surface reaction CH<sub>3</sub>CHCHCH<sub>2</sub>_ads → CH<sub>2</sub>CHCHCH<sub>2</sub>_ads + H_ads on single-crystal Ru(0001) by rev-vdW-DF2 -> C-H bond length in the transition state (breaking bond) 1.47 Å, ν<sub>imag</sub> of the transition state (magnitude, slab frozen) 853 cm⁻¹, net Bader charge of the adsorbate at the transition state -0.41 e, ΔZPE‡ (forward) -0.16 eV
reaction Mo(CH2CHCH2)Cp(CO)2* → Mo(cyclo[CCHCHCHCH])(CH2CHCH2)(CO)2* + H* on Mo(110) precovered with 1.1 (Cp) per nm², surface cell area 1.75 nm² by rev-vdW-DF2 -> C-H bond length in the transition state (breaking bond) 1.44 Å, ν<sub>imag</sub> of the transition state (magnitude, slab frozen) 830 cm⁻¹, net Bader charge of the adsorbate at the transition state -3.26 e, ΔZPE‡ (forward) -0.18 eV
the reaction CH2CCCHCHC* + O* → CHCCCHCHC* + OH* on Rh(211) by rev-vdW-DF2 -> C-H bond length in the transition state (breaking bond) 1.37 Å, TS H···O distance (bond formation) 1.27 Å, ν<sub>imag</sub> of the transition state (magnitude, slab frozen) 1541 cm⁻¹, net Bader charge of the adsorbate at the transition state -1.32 e, ΔZPE‡ (forward) -0.20 eV
the reaction cyclo[CCCH2CH2CCHCH2CH2]* → cyclo[CCCH2CH2CCCH2CH2]* + H* on Ir(211) by rev-vdW-DF2 (remark: a much lower path may exist) -> C-H bond length in the transition state (breaking bond) 1.42 Å, ν<sub>imag</sub> of the transition state (magnitude, slab frozen) 608 cm⁻¹, net Bader charge of the adsorbate at the transition state -0.41 e, ΔZPE‡ (forward) -0.17 eV